Compound & System & Method & Remark & V(r = 1.3 Å) [eV] & V(r = 1.4 Å) [eV] & V(r = 1.5 Å) [eV] & V(r = 1.6 Å) [eV] & V(r = 1.8 Å) [eV] & V(r = 2 Å) [eV] \\
\hline
free pair of neutral chromium and tellurium atoms & lowest electronic state found, relative to the separate atoms & scalar-relativistic LDA & not checked against measurements & 45.49 & 29.18 & 18.14 & 10.56 & 2.120 & -1.599 \\